First-principles data

Calculations on Y on Zr's site next to a vacancy of O in HfZrO4 (space group Pc) (an ordered alloy, in its lowest form at each charge) with HSE06 (remark: the supercell may bias an open shell's anisotropy; not checked against measurements) yield a lowest principal value of the elastic dipole (positive if it expands the crystal) (charge +2, Fermi level at the valence band top) of 2.9 eV, a middle principal value of the elastic dipole (positive if it expands the crystal) (charge +2, Fermi level at the valence band top) of 7.4 eV and a highest principal value of the elastic dipole (positive if it expands the crystal) (charge +2, Fermi level at the valence band top) of 12.7 eV.

With rev-vdW-DF2, we obtain for AlH(CH3) adsorbed on Al-terminated Al3Ta(110) precovered with 8.6 Cl per nm² (1.4 nm² cell) (remark: the surface itself rearranges; the layer rearranges into a lower form than its reference; an adsorbed state may be short-lived; the layer has a lower arrangement that the search missed; may include a further rebuilding of the surface) a net Bader charge on the adsorbate of 0.09 e, a work function change on adsorption of 0.18 eV and a highest harmonic wavenumber of the adsorbate of 3059 cm-1.

With PBEsol ΔSCF on HSE06 geometries, we obtain for a Ga atom (bonded to 5 O at 1.84 to 2.11 Å; 3.0 Å from the defect's centre; at the interface) at an O vacancy with added N (charge +3; spin moment 2 μB; 1.1 Å into the amorphous In3GaZn2O8 from the interface) in a stack of amorphous Al2O3 film on amorphous In3GaZn2O8 (remark: atoms' shifts narrowly missed their lab check; one small model of the interface; the mean of any spin-split line; includes a wider rearrangement of the stack; atoms move off their sites) a core-level Ga 2p binding-energy shift (relative to the same atom without the defect) of 0.69 eV.

Calculations on a freestanding (010)-oriented HfO2 thin film 6 cation layers thick, cut from the ferroelectric orthorhombic Pca2_1 phase (polar axis c, 2×1 cell, bare, doped with 2 Y for Hf and 1 O vacancy per 53 Å² cell, dopants in the outermost cation layer at the face with the higher vacuum level before doping) with r2SCAN+rVV10 (remark: not checked against measurements) yield a mean effective coordination number of Y of 5.0, a mean bond length of Y of 2.197 Å, a mean Bader charge of Y of 2.18 e, a shortest distance from Y to Y of 3.53 Å, a shortest distance from Y to O vacancy of 2.08 Å and a mean change in the bond vectors far from the dopants of 0.01 Å.

With r2SCAN ΔSCF on r2SCAN+rVV10 geometries, we obtain for a B atom (bonded to 3 F, and to O of the surface) of intact adsorbed BF3 on aminated monoclinic HfO2(001) (bridging NH2: 3.8 nm⁻², bridging OH: 3.8 nm⁻²) (coverage 0.95 per nm²) (remark: its lab check passed, but had no case like this; the surface is metastable, as it has a lower form) a core-level B 1s binding energy (from the vacuum level of the adsorbate-free surface, calibrated to one measured line) of 198.51 eV.

With r2SCAN, we obtain for interfacial diffusion of O at the Rh(111)/α-Al2O3(0001) coincidence interface with Al termination (matched at 3:1 surface cells, rotated by 30°, Al2O3 strained by -2.2% and -2.2%) (remark: this method missed its lab check; an idealized interface; some host atoms leave their sites in the lowest form; the cell's two interfaces act on each other across the thin layer) a migration barrier of the interstitial O (along [-101]) of 1.19 eV and a migration barrier of the interstitial O (along [1-21]) of 1.19 eV.

With HSE06 on r2SCAN geometries, we obtain for the V_As defect at the pure-edge Lomer dislocation with As core in gallium arsenide GaAs (space group F-43m) (Burgers vector 1/2⟨110⟩, line along ⟨110⟩, glide plane (001), core structure: 5/7 ring, one defect per 16.0 Å of line) (remark: not checked against measurements; the crystal between the cell's cores is strongly sheared) a most stable charge state (at the core, Fermi level 47% of the way up the gap) of -1 e, a most stable charge state (in the bulk, Fermi level 47% of the way up the gap) of 1 e, a transition level above the bulk valence band (+3/+1, in the bulk) of 0.08 eV, a transition level above the bulk valence band (+1/-1, in the bulk) of 0.80 eV and a transition level above the bulk valence band (-1/-3, in the bulk) of 1.13 eV.

With PBEsol on r2SCAN geometries, we obtain for a recoiling B atom in BN (hexagonal BN structure, bonded to 3 N, 192-atom cell at 0 K, at r2SCAN+rVV10's lattice, kicked along [0.37 -1 0.63 0.62], 58° from pointing at a bonded neighbour, on a line that passes 0.6 Å from the N atom 4.1 Å ahead, one trajectory after a recoil of 39.1 eV) (remark: not checked against measurements; run without spin, though a magnetic state lies lower) an energy stored in the relaxed damage of 15.19 eV.

With rev-vdW-DF2, we obtain for the elementary step Rh(CH2CHCH2)3* → Rh(CH2CHCH2)2(CH2CHCH)* + H* on H-covered Rh(111) with 5.1 preadsorbed H atoms per nm² (1.57 nm² cell) (remark: the barrier may be far too high, as the path may not begin at the reactant's lowest pose; the barrier may be too low, as DFT didn't follow the whole path) a magnitude of the transition state's imaginary frequency (rigid slab) of 299 cm-1, a net Bader charge on the adsorbate in the transition state of 0.19 e and a zero-point correction to the forward barrier of -0.04 eV.

With PBEsol, we obtain for a single Co atom adsorbed at the B step edge (triangular microfacet) of Ag(111) (remark: the same calculation in r2SCAN+rVV10 missed its lab check on metal adatoms) an adsorption energy at the step's foot, from the free atom (negative if bound) of -3.546 eV.

With r2SCAN, we obtain for the polar Pca2₁ phase of ZrO2 with 6.25 cat.% Sn ((111) film at 0% biaxial strain, one quasi-random Zr30Sn2O64 cell, single domain, axis 1 the long one and 3 along the polarization as counted from fluorite) (remark: not checked against measurements) a piezoelectric constant e33 of -2.06 C/m², a piezoelectric constant e31 of -2.95 C/m², a piezoelectric constant e32 of -2.30 C/m², a piezoelectric constant e15 of -0.44 C/m² and a piezoelectric constant e24 of 0.60 C/m².

Calculations on the gas-phase dissociation Zr(NH2)(NMe2)⁺ → Zr(NH2) + NMe2⁺ (rearranged) with ωB97M-V//ωB97X-D3(BJ) (remark: not checked against measurements; a ground state's spin is unsure) yield a dissociation energy at 0 K of 3.80 eV.

Calculations on W on Zn's site near the interface of amorphous HfO2 on amorphous InGaZn4O7 (2.7 Å into the amorphous InGaZn4O7 from interface 1) with HSE06 (remark: one site in one model; shallow levels aren't counted; includes a wider rearrangement of the stack) yield a stable charge across the gap of amorphous InGaZn4O7 of 4 e.

Calculations on V_O near an interface of Al2O3/SiO2/Si(001) (1.4 Å into the amorphous SiO2 from interface 4, the lower (001) face of Si against SiO2, at a site bonded to 2 Si) with HSE06 (remark: one site in one model; this method missed its lab check) yield an isotropic Si-29 hyperfine coupling of the atom with the most spin (charge state -1) of -869.4 MHz.

With HSE06, we obtain for Zr on Al's site next to interstitial H in α-Al2O3 (space group R-3c) (charge -2, spin 1, about C3 symmetry, nucleus: Al with 1 H at 1.61 Å and 6 O at 1.88 to 2.15 Å, 3.4 Å from the atom with the most spin) (remark: the isotropic part lacks core polarization) a principal ²⁷Al hyperfine value (smallest in size) of -5.48 MHz, a principal ²⁷Al hyperfine value (middle in size) of -5.48 MHz and a principal ²⁷Al hyperfine value (largest in size) of -5.70 MHz.

With r2SCAN, we obtain for an O atom (bonded to 2 In and 2 Ga; 3.15 Å from the defect) at interstitial H (charge -1; as a hydroxyl; nearest metals Ga at 2.6 Å, In at 2.7 Å, Ga at 2.8 Å, Ga at 2.9 Å and Ga at 3.2 Å) in amorphous indium-gallium oxide (1:5 In:Ga) (remark: such values missed their lab check; a learned potential made the glass; metals trap two of the electrons, and in HSE06 such forms are almost never as stable as charge +1; includes a lasting rearrangement of the glass) a quadrupole coupling C_Q of ¹⁷O of -1.49 MHz and a field-gradient asymmetry η of 0.84.